Calculations on Ca4PNBr2 (P2/m, no. 10) with PET-OMAD-S (machine-learned potential) yield a bulk elastic modulus of 45 GPa. With PBEsol, we obtain for CuTa4 (Fmmm, no. 69) a bulk elastic modulus of 196 GPa. Calculations on Al3Co2Si (Pn-3m, no. 224) with PBEsol yield a bulk elastic modulus of 140 GPa. With SevenNet-l3i5 (machine-learned potential), we obtain for OsPt4 (I4/m) a bulk elastic modulus of 299 GPa. Calculations on Ag2SrSe2 (P-3m1, no. 164) with PBEsol yield a bulk elastic modulus of 57 GPa. Calculations on AlAg6Cd (P-6m2, no. 187) with MACE-MPA-0 (machine-learned potential) yield a bulk elastic modulus of 78 GPa. With PET-OMAD-S (machine-learned potential), we obtain for SnMg4Se5 (Immm, no. 71) a bulk elastic modulus of 58 GPa. Calculations on half-Heusler PbAuSc with PET-MAD-S 1.6 (machine-learned potential) yield a bulk elastic modulus of 82 GPa. Calculations on ScYN2 (Pmmm) with PET-OMAD-S (machine-learned potential) yield a bulk elastic modulus of 180 GPa. Calculations on ScGeSb (P4/nmm, no. 129) with PBEsol yield a bulk elastic modulus of 83 GPa. Calculations on NaAgZnSnS4 (I-4) with PBEsol yield a bulk elastic modulus of 51 GPa. Calculations on Ga6InP7 (R3m, no. 160) with PBEsol yield a bulk elastic modulus of 81 GPa. Calculations on Ti3S2Se3Te (P3m1) with rVV10 yield a bulk elastic modulus of 38 GPa. Calculations on Al3InP2Sb2 (Cmm2, no. 35) with PBEsol yield a bulk elastic modulus of 64 GPa. Calculations on CsK2TlCl4 (P2/m) with MACE-MPA-0 (machine-learned potential) yield a bulk elastic modulus of 17 GPa. With SevenNet-0 (machine-learned potential), we obtain for MAX-phase SnHf2N a bulk elastic modulus of 141 GPa. With MACE-MPA-0 (machine-learned potential), we obtain for Ta5Pt (Cmmm) a bulk elastic modulus of 224 GPa. With PBEsol, we obtain for WV2C2 (R-3m) a bulk elastic modulus of 268 GPa. With PET-MAD-S 1.6 (machine-learned potential), we obtain for Zn5S3SeTe (Imm2, no. 44) a bulk elastic modulus of 66 GPa. Calculations on KB2SbO6 (R-3, no. 148) with PBEsol yield a bulk elastic modulus of 61 GPa. Calculations on Sn3Si5 (R3m, no. 160) with PBEsol yield a bulk elastic modulus of 62 GPa. With PBEsol, we obtain for CuNiSb2 (P-3m1, no. 164) a bulk elastic modulus of 109 GPa. With PBEsol, we obtain for NaIrS2 (P63/mmc) a bulk elastic modulus of 77 GPa. With PBEsol, we obtain for SrScPt2Ga2 (P-3m1) a bulk elastic modulus of 86 GPa. With r2SCAN, we obtain for BiIrPb2O6 (R-3, no. 148) a bulk elastic modulus of 119 GPa. With GFN1-xTB (tight binding), we obtain for Cu2ZnBr4 (I-42m) a bulk elastic modulus of 19 GPa. Calculations on CuGaGe (F-43m) with PBEsol yield a bulk elastic modulus of 93 GPa. With HSE06, we obtain for AlIn4Ir4B (C2/m, no. 12) a bulk elastic modulus of 162 GPa. Calculations on InGa5NPSb4 (Pmm2) with PET-OMat-S (machine-learned potential) yield a bulk elastic modulus of 54 GPa. With PBEsol, we obtain for Ru5TiSi4 (P4/mmm, no. 123) a bulk elastic modulus of 267 GPa. Calculations on ScSi (scandium monosilicide) (Pnma, no. 62) with r2SCAN yield a bulk elastic modulus of 107 GPa. Calculations on InSr3 (P4/mmm, no. 123) with PET-OMAD-S (machine-learned potential) yield a bulk elastic modulus of 16 GPa.